First-principles data

r2SCAN+rVV10 gives one Ne atom in amorphous phase of ZnSnO3 (at one cell's bottleneck, in a ring of 2 Sn, 4 Zn and 6 O atoms, centred 1.44 Å from the nearest atom of the undisturbed glass, closest contact Ne to O 2.18 Å) (remark: a learned potential made the glass; bonds of the glass change) a hop length of 3.9 angstrom, a largest net host-atom displacement for the hop across the barrier of 1.5 angstrom, a hopping barrier for that one jump from its shallower minimum, using coarser settings of 1.30 eV and an energy barrier for that single jump from its lower-energy side at coarser settings of 1.39 eV. r2SCAN+rVV10 predicts that one H2O molecule in amorphous Na2Si2O5 (at one cell's bottleneck, in a ring of 4 Na, 2 Si and 6 O atoms, centred 1.45 Å from the nearest atom of the undisturbed glass, closest contact H to O 1.53 Å) (remark: a learned potential made the glass; bonds of the glass change; for the intact gas, which may also react with the glass; a lower path may be missing) has a hop length of 3.2 angstrom, a largest net host-atom displacement for the hop across the barrier of 1.6 angstrom, a hopping barrier for that one jump from its shallower minimum, using coarser settings of 0.33 eV and an energy barrier for that single jump from its lower-energy side at coarser settings of 0.67 eV. r2SCAN+rVV10 predicts that one HCl molecule in ordinary-density a-SiO2 constructed with a bond-switching algorithm (at one cell's bottleneck, in a ring of 7 Si and 7 O atoms, centred 2.13 Å from the nearest atom of the undisturbed glass, closest contact H to O 1.65 Å) (remark: the glass is a bond-switching model) has a hop length of 5.5 angstrom, a largest net host-atom displacement for the hop across the barrier of 0.2 angstrom, a hopping barrier for that one jump from its shallower minimum, using coarser settings of 1.66 eV and an energy barrier for that single jump from its lower-energy side at coarser settings of 1.85 eV. r2SCAN+rVV10 predicts that one Xe atom in amorphous TiSi2O6 (at one cell's bottleneck, in a ring of 4 Ti, 4 Si and 8 O atoms, centred 1.75 Å from the nearest atom of the undisturbed glass, closest contact Xe to O 2.91 Å) (remark: a learned potential made the glass; bonds of the glass change) has a hop length of 5.7 angstrom, a largest net host-atom displacement for the hop across the barrier of 0.9 angstrom, a hopping barrier for that one jump from its shallower minimum, using coarser settings of 1.20 eV and an energy barrier for that single jump from its lower-energy side at coarser settings of 2.13 eV. r2SCAN+rVV10 predicts that one H2 molecule in amorphous phase of Y2O3 (at one cell's bottleneck, in a ring of 5 Y and 5 O atoms, centred 1.3 Å from the nearest atom of the undisturbed glass, closest contact H to O 1.81 Å) (remark: a learned potential made the glass; bonds of the glass change; for the intact gas, which may also react with the glass) has a hop length of 4.9 angstrom, a largest net host-atom displacement for the hop across the barrier of 0.3 angstrom, a hopping barrier for that one jump from its shallower minimum, using coarser settings of 1.32 eV and an energy barrier for that single jump from its lower-energy side at coarser settings of 1.55 eV. r2SCAN+rVV10 predicts that one Cl2 molecule in amorphous SiO2 with one OH group to six Si (modelled as Si36O75H6) (at one cell's bottleneck, in a ring of 10 Si and 10 O atoms, centred 1.65 Å from the nearest atom of the undisturbed glass, closest contact Cl to H 2.58 Å) (remark: the glass is a bond-switching model) has a hop length of 8.0 angstrom, a largest net host-atom displacement for the hop across the barrier of 0.3 angstrom, a hopping barrier for that one jump from its shallower minimum, using coarser settings of 1.37 eV and an energy barrier for that single jump from its lower-energy side at coarser settings of 1.52 eV.